Computed values

r²SCAN on HSE06 geometries gives a mercury substitutional on germanium in argutite (GeO2) (charge 0, spin 1, about D2h symmetry, nucleus: Hg with 6 O at 2.06 to 2.08 Å, part of the defect and with the most spin) (remark: the isotropic part lacks core polarization) an isotropic ¹⁹⁹Hg hyperfine coupling a of -940 MHz and an anisotropic ¹⁹⁹Hg hyperfine constant b (A∥ = a + 2b) of -19.5 MHz.